We ran transition-state theory on r²SCAN+rVV10 on tricarbonyl(cycloheptatriene)molybdenum adsorbed on amorphous Al2O3 with 7.2 OH per 100 Å² of surface (A = 1.11 nm², P = 10 Pa) (remark: not checked against measurements; one patch of a glass that a learned potential made; the slab has a lower form) and found that its common logarithm of the fraction of sites occupied by the intact molecule at equilibrium at 250 °C, disregarding reactions is -4.6.
We ran transition-state theory on optB88-vdW//r²SCAN+rVV10 on (cyclopentadienyl)tris(dimethylamido)hafnium adsorbed on amorphous MoO3 with 4.1 OH per nm² (a model of molybdenum's native oxide) (1.46 nm² cell, gas at 10 Pa) (remark: not checked against measurements; an electron probably moves on adsorption; its electronic state is in doubt; one patch of a glass that a learned potential made) and found that its common logarithm of the fraction of sites occupied by the intact molecule at equilibrium at 250 °C, disregarding reactions is -4.6.
When bis(ethylcyclopentadienyl)ruthenium adsorbed on a full inhibitor layer of butyl(dimethylamino)dimethylsilane (bound by SiMe2(nBu)(NMe2) + H* → SiC6H15* + C2H7N; 0.7 per nm²) on methylated amorphous SiO2 (a model of SiOCH), with 2.8 Si-CH3 and 1.4 OH per nm² (1.45 nm² cell, gas at 10 Pa) is calculated with transition-state theory on rev-vdW-DF2//r²SCAN+rVV10 (remark: not checked against measurements; one patch of a glass that a learned potential made; the slab may have a lower form; with estimated vibrations), the common logarithm of the fraction of sites occupied by the intact molecule at equilibrium at 250 °C, disregarding reactions is -9.1.
We ran transition-state theory on optB88-vdW//r²SCAN+rVV10 on bis(cyclopentadienyl)ruthenium adsorbed on a full inhibitor layer of pyridine (bound by pyridine → C5H4N* + ½ H2; 4.5 per nm²), less one molecule per cell, on pristine (100) surface of TiN (A = 1.78 nm², P = 10 Pa) (remark: not checked against measurements; with estimated vibrations) and found that its common logarithm of the fraction of sites occupied by the intact molecule at equilibrium at 250 °C, disregarding reactions is -6.3.
We ran transition-state theory on rev-vdW-DF2//r²SCAN+rVV10 on dimethylbis(methylcyclopentadienyl)hafnium adsorbed on a full inhibitor layer of aniline (bound by aniline → C6H6N* + ½ H2; 2.0 per nm²), less one molecule per cell, on clean W(110) (A = 1.48 nm², P = 10 Pa) (remark: not checked against measurements; with estimated vibrations) and found that its common logarithm of the fraction of sites occupied by the intact molecule at equilibrium at 250 °C, disregarding reactions is -3.8.
When H2O adsorbed on a full inhibitor layer of butylphosphonic acid (bound by BuPO3H2 → PC4H10O3* + ½ H2; 5.9 per nm²) on clean Mo(110) (A = 1.54 nm², P = 10 Pa) is calculated with transition-state theory on r²SCAN+rVV10 (remark: this method missed its lab check on layers' densities and losses; includes a rearrangement of the surface), the common logarithm of the fraction of sites occupied by the intact molecule at equilibrium at 250 °C, disregarding reactions is -8.1.
When bis(tert-butylimido)bis(dimethylamido)molybdenum adsorbed on bare Ru(0001) (1.57 nm² cell, gas at 10 Pa) is calculated with transition-state theory on r²SCAN+rVV10, the common logarithm of the fraction of sites occupied by the intact molecule at equilibrium at 250 °C, disregarding reactions is 0.0.
We ran transition-state theory on r²SCAN+rVV10 on HfI4 adsorbed on a full inhibitor layer of ethanol (bound by EtOH → C2H5O* + ½ H2; 4.7 per nm²) on bare Cu(111) (1.48 nm² cell, gas at 10 Pa) (remark: not checked against measurements; with estimated vibrations) and found that its common logarithm of the fraction of sites occupied by the intact molecule at equilibrium at 250 °C, disregarding reactions is -10.5.
We ran transition-state theory on HSE06-D3(BJ)//r²SCAN+rVV10 on (cyclopentadienyl)tris(dimethylamido)zirconium adsorbed on amorphous HfO2 with 6.7 OH per 100 Å² of surface (A = 1.19 nm², P = 10 Pa) (remark: not checked against measurements; includes a rearrangement of the surface; one patch of a glass that a learned potential made) and found that its common logarithm of the fraction of sites occupied by the intact molecule at equilibrium at 250 °C, disregarding reactions is -2.5.
We ran transition-state theory on ωB97M-V//r²SCAN+rVV10 on tetrakis(dimethylamido)hafnium adsorbed on a full inhibitor layer of trichloro(propyl)silane (bound by Si(nPr)Cl3 + H* → SiC3H7Cl2* + HCl; 2.6 per nm²), less one molecule per cell, on a-Si3N4 surface bearing 4.3 NH2 groups and 4.3 NH groups per nm² (A = 1.16 nm², P = 10 Pa) (remark: not checked against measurements; a better pose may have been missed; one patch of a glass that a learned potential made; the slab has a lower form; with estimated vibrations) and found that its common logarithm of the fraction of sites occupied by the intact molecule at equilibrium at 250 °C, disregarding reactions is -9.2.
We ran transition-state theory on rev-vdW-DF2//r²SCAN+rVV10 on SiH3Cl adsorbed on amorphous Si2N2O functionalized with NH2 at 1.7/nm², OH at 3.4/nm² and NH at 3.4/nm² (A = 1.18 nm², P = 10 Pa) (remark: not checked against measurements; one patch of a glass that a learned potential made; the slab has a lower form) and found that its common logarithm of the fraction of sites occupied by the intact molecule at equilibrium at 250 °C, disregarding reactions is -8.7.
We ran transition-state theory on rev-vdW-DF2//r²SCAN+rVV10 on H2 adsorbed on Si(100)-(2×1), with one H on each dimer atom, carrying the product of Mo(CO)6 → Mo(CO)5* + CO (A = 1.18 nm², P = 10 Pa) (remark: not checked against measurements) and found that its common logarithm of the fraction of sites occupied by the intact molecule at equilibrium at 250 °C, disregarding reactions is -7.0.